With DFT-r2SCAN, we obtain for a neutral vanadium antisite on the Mn site in VWMoMn (No. 216) (32-atom cell, chemical potentials of the pure elements) (remark: doubtful: the cells may be in different spin or electronic states, so their differences needn't come from the stated change) a defect formation energy of -1.25 eV.
Calculations on neutral Li_i in RbKPb2As2 (No. 156) (24-atom cell, chemical potentials of the pure elements) with DFT (LDA) (remark: doubtful: it includes the strain energy of another functional's geometry) yield a defect formation energy of -0.09 eV.
With DFT-r2SCAN, we obtain for neutral Sb_Pt (site 2 of 5) in SrPt5Sb (No. 2) (42-atom cell, chemical potentials of the pure elements) a defect formation energy of 0.85 eV.
Calculations on neutral Pt_Al in RuPtNi2Al4 (No. 123) (32-atom cell, chemical potentials of the pure elements) with r2SCAN+rVV10 yield a defect formation energy of 1.13 eV.
Calculations on neutral V_Ga (site 3 of 4) in Ga4Se3S (No. 26) (32-atom cell, chemical potentials of the pure elements) with DFT (LDA) (remark: doubtful: it includes the strain energy of another functional's geometry) yield a defect formation energy of 2.53 eV.
With OFR2, we obtain for neutral Vac_V in VWCr2 (No. 225) (32-atom cell, chemical potentials of the pure elements) a defect formation energy of 4.59 eV.
Calculations on neutral V_Cs in CsCuSe4 (No. 19) (48-atom cell, chemical potentials of the pure elements) with DFT-PBEsol (remark: doubtful) yield a defect formation energy of 3.00 eV.
With r2SCAN+SOC, we obtain for neutral V_Sn in ScZrSnC (No. 164) (32-atom cell, chemical potentials of the pure elements) (remark: doubtful: it includes the strain energy of another functional's geometry) a defect formation energy of 2.05 eV.